Al dopant on the Si lattice site at the Shockley partial with 30° between its line and Burgers vector in cubic Si in Fd-3m, no. 227 (Burgers vector 1/6⟨112⟩, line along ⟨110⟩, glide plane (111), core structure: glide set, with its core atoms paired along the line, one defect per 15.4 Å of line) was studied in r²SCAN (remark: this method missed its lab check), where its defect–dislocation binding energy for q = -1, positive for attraction equals 0.34 eV.
CH2* dissociation to CH* + H* on the TiN(100) surface exposing both N and Ti was studied in optB88-vdW//rev-vdW-DF2 (remark: not checked against measurements), where its ΔE of reaction with adsorbates at infinite separation equals 0.68 eV.
Within LAK ΔSCF on r2SCAN geometries, an O atom (bonded to 2 Hf at 2.03 to 2.12 Å and 1 Zr at 2.21 Å; 4.6 Å into the orthorhombic Hf0.5Zr0.5O2 from the electrode's outer plane that the polarization points towards) in a stack of orthorhombic Hf0.5Zr0.5O2 between W(001) electrodes with 6.0 more O per nm² (remark: atoms' shifts narrowly missed their lab check; one small model of the interface; the stack has a lower, rebuilt form; the shift's zero is unsure by a few tenths of an eV) is found to have an O 1s BE shift (vs. mean line in orthorhombic Hf0.5Zr0.5O2, 3–5.5 Å from the metal) of -0.25 eV.
The O–O complex (O_i–O_i) in quartz (SiO2) in P3221, no. 154 (ground-state structure at each charge state q) was studied in r²SCAN (remark: not checked against measurements), where its relaxation volume in charge state -2 with the Fermi level at the valence band maximum equals 35.9 Å3, its relaxation volume for q = -2, EF at the CBM equals 6.1 Å3, its biaxial strain coefficient of the formation energy ((001) plane, tensile strain positive) in charge state -2, Fermi energy at the valence-band maximum equals -168 meV/%, its dE_f/dε for uniaxial stress ∥ [100] (ε > 0 in tension, q = -2, EF = E_VBM, min. over orientations) equals -110 meV/% and its upper limit over orientations of the formation energy vs. tensile strain slope, uniaxial stress along [100], charge -2, Fermi energy at the valence band edge equals -43 meV/%.
Within r2SCAN+rVV10, a C atom (in C5H7O; bonded to 2 C, and to Ta of the surface) of reacted acetylacetone (enol) (split into C5H7O (on Ta) and OH (on Ta)) on clean, distorted cubic TaN(100) surface (adsorbed at an areal density of 0.65/nm²) (remark: the thin slab distorts; the surface is metastable, as it has a lower form; other products may be lower) is found to have a C-C bond length (min) of 1.40 angstrom, an upper end of the C–C bond-length range of 1.51 angstrom, a distance from adsorbate C to the bonded surface Ta atom of 2.13 angstrom and a height along the surface normal, measured from the adsorbate-free slab's topmost heavy atom of 1.7 angstrom.
Within r²SCAN, an In atom (bonded to 6 O at 2.15 to 2.53 Å) in InGaZnO4 in a low-density amorphous state at 5.24 g/cm³ (quenched sample no. 8, free of defects) (remark: such values missed their lab check, which had only other elements; a learned potential made the glass) is found to have a quadrupole coupling constant C_Q of ¹¹⁵In of 222 MHz and an asymmetry parameter of the nuclear quadrupole interaction of 0.83.
Within rev-vdW-DF2, the band of the scissor of NH2 bonded to Ga (6 modes per cell) on NH2/H-terminated GaN(10-10) (one NH2 on each surface Ga, one H on each surface N) (1.0 nm² surface cell) is found to have an intensity-weighted harmonic frequency ΣI_iω_i/ΣI_i of 1514 cm⁻¹.
Within RPBE//rev-vdW-DF2, Al(CH3)ClI on the Al-terminated (110) surface of Al3Ti (remark: the same calculation in rev-vdW-DF2 missed its lab check on binding energies; some starts fell apart, so it may be short-lived) is found to have a harmonic ΔG_ads at 200 °C, 10 Pa of 0.36 eV, a harmonic ΔG_ads at 300 °C, 10 Pa of 0.63 eV and a harmonic ΔG_ads at 400 °C, 10 Pa of 0.90 eV.